crystal	space group	theory	n<sub>∞</sub>	clamped-ion dielectric permittivity ε(∞)	real part of the complex refractive index at 589 nm	Δn (long-wavelength limit)	birefringence at 589 nm	Abbe number	experimental value
orthorhombic BZBP	Pmn21	r2SCAN shifted to the HSE06 gap	1.67	2.80	1.69	0.023	0.024	72	size of the birefringence = 0.033 (single crystal, at 1064 nm, minimum deviation)